First-principles data

Ta<sub>2</sub>MoO<sub>8</sub> in Cmm2, pressurized to 10 GPa
functional: optB88-vdW
atomic volume: 13.3 A^3/atom

Hf<sub>3</sub>STe<sub>5</sub> in P3m1
functional: r²SCAN+D3(BJ)
ΔH<sub>f</sub>: -1.12 eV/atom

Mo3Ru4Co in Cmm2
functional: r²SCAN+rVV10
calculated E<sub>g</sub>: 0.00 eV

Na2SnSeTe in P21/m
functional: PET-OMat-S (machine-learned potential)
ΔH<sub>f</sub>: -0.73 eV/atom

CoSnBr<sub>6</sub> in R-3
functional: DFT-PBEsol
atomic volume: 26.4 A^3/atom

Pb<sub>3</sub>MgSe<sub>4</sub> in R-3m, +1.5% [1-100] uniaxial strain
functional: DFT-r2SCAN
atomic volume: 27.4 A^3/atom

V<sub>5</sub>Si in Cmmm
functional: rMS-RPBEl
DOS within ~0.2 eV of E<sub>F</sub>: 0.895 states/eV per atom

Ta<sub>8</sub>Pt in I4/mmm
functional: DFT-PBEsol
remark: without LO-TO splitting
highest phonon wavenumber at q = 0 (without LO–TO splitting): 184 cm⁻¹

Ir<sub>3</sub>Fe in Cmcm, +2% biaxial (001) strain at constant perpendicular cell length
functional: DFT-PBEsol
DOS within ~0.4 eV of E<sub>F</sub>: 1.083 states/eV per atom
largest single-site spin moment (m<sub>max</sub>): 2.507 Bohr magnetons
average in-plane stress (σ<sub>xx</sub> + σ<sub>yy</sub>)/2 (tensile > 0): 13.16 GPa

Ag<sub>2</sub>Li<sub>2</sub>TiS<sub>4</sub> in I-42m
functional: DFT-PBEsol
remark: without LO-TO splitting
highest phonon wavenumber at q = 0 (without LO–TO splitting): 488 cm⁻¹

BaCuSeO<sub>6</sub> in P312
functional: GAM
DOS within ~0.2 eV of E<sub>F</sub>: 0.669 states/eV per atom

PdPtSi2 in P4mm, +1% uniaxial strain along [100]
functional: DFT-HSE06
atomic volume: 14.2 A^3/atom

CePtSi in I41md
functional: DFT-r2SCAN
cell length a: 4.119 Å
lattice constant c: 14.66 Å
density: 9.705 g cm⁻³
mean nearest-neighbour (NN) spacing: 2.650 Å
shortest Ce–neighbor distance in the first coordination shell: 3.147 Å
maximum distance from Ce to its first-shell neighbors: 3.218 Å
experiment: a = 4.202, c = 14.484 Å (LaPtSi type)

Ni<sub>8</sub>AuInSn<sub>2</sub> in P3m1
functional: r²SCAN+SOC
atomic volume: 13.4 A^3/atom

Mn<sub>2</sub>Al in I4/mmm, biaxially strained by -0.5% in the (110) plane
functional: optPBE-vdW
DOS within ~0.2 eV of E<sub>F</sub>: 0.956 states/eV per atom
mean carrier speed at the Fermi energy: 2.098 10⁵ m/s
E<sub>strain</sub>: 0.776 meV atom⁻¹
average in-plane stress (σ<sub>xx</sub> + σ<sub>yy</sub>)/2 (tensile > 0): -2.074 GPa

Cr<sub>2</sub>NiAg in P4/mmm
functional: DFT-r2SCAN
B<sub>0</sub>: 110 GPa